DFT results

We ran r²SCAN+rVV10 on a surface Si atom (bonded to 3 Si, and to C of the adsorbate; 0.2 Å below the adsorbate-free surface's top heavy atom) beside reacted AlEt3 (split into C4H10Al (on Si) and C2H5 (on Si)) on Si(100)-p(2×2) (clean, buckled dimers) (coverage 0.85 × 10¹⁴ cm⁻²) (remark: other products may be lower) and found that its Si-Si bond length (min) is 2.37 Å, its upper end of the Si–Si bond-length range is 2.40 Å and its Si–C bond length to the adsorbate is 1.89 Å.